Calculated properties

A Te self-interstitial (Te(i)) in CdTe (cadmium telluride) (defect charge of +2) was studied in r²SCAN (remark: metastable, as the same atoms form a lower defect), where its Bader charge on a single Te atom at 5.3 Å from the defect centre equals -0.57 e and its Bader charge on a single Cd atom at 5.5 Å from the defect centre equals 0.58 e.

Cleavage through a sheet of Te on N sites in the (10-10) plane of AlN [P63mc] (wurtzite structure, 1.62 Te per nm² or 1 per 4 primitive cells of the plane, neutral cell, cut between atomic planes 1.79 Å apart, with Al and N outermost on both sides, with Te in the crystal before cleaving) was studied in r²SCAN, where its net Bader charge of tellurium equals -1.54 e, its shortest tellurium-aluminum distance equals 2.406 Å, its atomic magnetic moment of tellurium equals 0.00 Bohr magnetons and its dilation normal to the plane of the sheet equals 0.21 Å.

Te at the As position complexed with an Al vacancy (Te(As)–V(Al)) in AlAs (aluminum arsenide) (charge -2, atom: Te with 3 Al at 2.63 Å, part of the defect) was studied in r²SCAN, where its QTAIM atomic charge of Te in the ground state equals -1.29 e.